DFT results

LaZr2Ga2 (I4/mmm), (100) surface, 8.5 Å film
functional: HSE06
remark: doubtful: it includes the strain energy of another functional's geometry
surface energy: 1.51 J/m²

CrNiGe (Cmcm), neutral Ni vacancy, 24-atom cell
functional: PBEsol
mean outward shift of the defect site's first shell of neighbours: -0.032 Å
largest shift of a host atom: 0.163 Å

SnPb7S2Se4Te2 (I4/mmm)
functional: r2SCAN
remark: doubtful: the gap is so narrow that the bands may be inverted
hole mass (harmonic mean over directions): 0.109 m_e

Ga3Al2As5 (I-4m2), (100) surface, 6.0 Å film
functional: PBEsol
electron affinity: 5.00 eV

hexagonal Ca3Bi2Sb (P63/mcm), (10-10) surface plane, 14.3 Å film
functional: r2SCAN
remark: doubtful
work function: 3.88 eV

Hf2Nb2TiC5 (R3m), neutral Hf vacancy (site 1 of 2), 40-atom cell, from the pure elements
functional: r2SCAN+SOC
remark: doubtful: it includes the strain energy of another functional's geometry
formation energy: 7.52 eV

hexagonal IrRhZn4Si2 (P-6m2), (11-20) surface plane, 10.1 Å film
functional: r2SCAN
remark: doubtful: the cell's symmetry or starting geometry may have kept it from a lower structure
work function: 4.82 eV

monoclinic BaPtAs2O8 (C2/m), tin on the arsenic site (SnAs), 1 in 6
functional: MACE-MPA-0 (machine-learned potential)
substitution energy: 1.01 eV

trigonal Ra2SrPo3 (P-3m1), (10-10) surface plane, 8.7 Å film
functional: HSE06
computed smallest direct gap: 1.685 eV

Pb2SnSe2Te (P3m1), Cu substituting for Sn, 1 in 4
functional: r2SCAN
remark: doubtful
substitution energy: 1.06 eV

orthorhombic Ca4Al3Si (Pmm2), arsenic on the silicon site (AsSi), 1 in 4
functional: HSE06
density of states within about 0.4 eV of the Fermi level: 0.406 states/eV per atom

cubic ScRuNiZn (F-43m), niobium on the scandium site (NbSc), 1 in 8
functional: mBEEF
remark: doubtful: it includes the strain energy of another functional's geometry
substitution energy: -0.24 eV

tetragonal ScFeSi (P4/nmm)
functional: PET-OMat-S (machine-learned potential)
formation energy: -0.67 eV per atom

monoclinic Mg6Cd2Zn4Te3S9 (Pm)
functional: PBEsol
hole mass (harmonic mean over directions): 0.396 m_e
energy of mixing from Mg3CdZn2S6 and Mg3CdZn2Te6 in the R3m structure: 68.93 meV/atom

orthorhombic Ga3AlP2As2 (Fmm2)
functional: r2SCAN
computed band gap: 1.56 eV

γ-zirconium monohydride
functional: PBEsol
density of states within about 0.2 eV of the Fermi level: 0.549 states/eV per atom

monoclinic In4AlP3As2 (Cm)
functional: r2SCAN
computed widest gap near the Fermi level: 1.033 eV
computed gap between filled and empty levels: 1.033 eV

Ni3Ag3Au2In16 (I222)
functional: r2SCAN
density: 9.138 g/cm³
mean distance to the nearest neighbour: 2.781 Å
lattice constant a: 9.544 Å
lattice constant b: 9.545 Å
lattice constant c: 10.89 Å
mean distance from Ag to its 10 nearest neighbours: 2.858 Å

Ba2Au3AgGa4 (C222), La substituting for Ba, 1 in 6
functional: HSE06
density of states within about 0.4 eV of the Fermi level: 0.456 states/eV per atom

tetragonal Cs2SnBr2Cl4 (I4/mmm)
functional: HSE06+SOC
computed gap between filled and empty levels: 3.205 eV

triclinic SrAg2BiF8 (P-1), neutral vacancy on the fluorine sublattice (VF) (next to 1 Ag, 1 Bi and 1 Sr), 36-atom cell, from the pure elements
functional: r2SCAN
formation energy: 1.90 eV

tetragonal Ge2Si (I41/amd), (101) surface plane, 3.9 Å film, hydrogen-capped
functional: PBEsol
ionization potential: 4.93 eV

tetragonal WCo3Ni4 (I4/mmm), iron on the cobalt site (FeCo) (next to 4 Co and 8 Ni), 1 in 12
functional: MACE-MPA-0 (machine-learned potential)
substitution energy: -0.29 eV

tetragonal Fe2GeSi (P4/mmm), (110) surface plane, 3.9 Å film
functional: LDA
net magnetic moment: 0.82 μB per atom

monoclinic In3GaTeSe3 (Pm), freestanding sheet, 1 layer
functional: rev-vdW-DF2
remark: doubtful
ionization potential: 5.84 eV

tetragonal Co2ZnGe (P4/mmm), (110) surface plane, 8.0 Å film
functional: HISS
remark: doubtful: it includes the strain energy of another functional's geometry
surface energy: 1.54 J/m²

IrRhNi2Al4 (P4/mmm), (110) surface, 4.1 Å film
functional: PBEsol
computed band gap: 0.00 eV

monoclinic Mg5P8 (C2/m), neutral magnesium-on-phosphorus antisite defect (MgP) (site 1 of 3), 26-atom cell
functional: r2SCAN
largest shift of a host atom: 0.379 Å

Y2BiO2 (I4/mmm), In substituting for Bi, 20% In
functional: r2SCAN
lattice constant a: 3.848 Å
lattice constant c: 13.75 Å
mean distance from the doped site to its 20 nearest neighbours: 3.773 Å
change in volume per atom: 0.846 %

NiAg2Al4 (I4mm), (100) surface, 7.1 Å film
functional: HSEsol
remark: doubtful: the cells may differ in a second way, such as a distortion that only some of them made, so their differences needn't come from the stated change
density of states within about 0.2 eV of the Fermi level: 0.329 states/eV per atom

monoclinic CsCaMnCl6 (C2)
functional: HSE06
largest spin moment on one atom: 3.852 μB

tetragonal TaIrCoAl (P4mm), titanium on the tantalum site (TiTa), 1 in 8
functional: r2SCAN
substitution energy: -0.30 eV